Calculated properties

1. amorphous ternary oxide containing gallium and zinc in a mole ratio of 1 to 2, O atom (bonded to 1 Ga and 2 Zn at 1.81 to 1.92 Å), defect-free, quenched sample 6: r²SCAN with semicore states (remark: such values missed their lab check; a learned potential made the glass) quadrupole coupling C_Q of ¹⁷O 5.63 MHz